First-principles data

- tetragonal In$_2$BP$_3$ [No. 119], Zn substituting for In (ZnIn), 1 in 10: WC (remark: doubtful) net spin moment of the cell 0.000 μB, largest spin moment on one atom 0.000 μB
- tetragonal MgCdZn$_6$S$_8$ [No. 111], neutral Zn vacancy (VZn) (site 2 of 3), 32-atom cell: DFT-LDA (remark: doubtful: the moment doesn't fit the electron count, so bands are partly filled on this k-mesh) net spin moment of the cell 0.575 μB, largest spin moment on one atom 0.078 μB
- orthorhombic Ba$_3$SiCl$_2$ [No. 71], neutral Cl vacancy (VCl), 30-atom cell: DFT (PBEsol) (remark: doubtful: the moment doesn't fit the electron count, so bands are partly filled on this k-mesh) net spin moment of the cell 0.869 μB, largest spin moment on one atom 0.028 μB
- Hf3ZrS2Se6 [P3m1], Br substituting for S (site 1 of 2), 1 in 8: r2SCAN+D3(BJ) (remark: doubtful: the moment doesn't fit the electron count, so bands are partly filled on this k-mesh) net spin moment of the cell 0.531 μB, largest spin moment on one atom 0.088 μB